rhombohedral LiPbSeI (R3m) by r2SCAN+rVV10 => valence-band hole effective mass within the ab plane 1.1 m₀, effective mass of holes in the c direction 0.47 m₀